cubic YCuO3 [Pm-3m, No. 221] | DFT-LDA | cell volume per atom 10.1 Å^3/atom
monoclinic Sb2STe2 [P2/m, No. 10], -1% uniaxial strain along [010] | HSE06+D3 | cell volume per atom 29.7 Å^3/atom